At the SevenNet-0 (machine-learned potential) level, LaMn$_2$AlGaB (space group P4mm) shows a formation energy per atom of -0.5 eV atom⁻¹.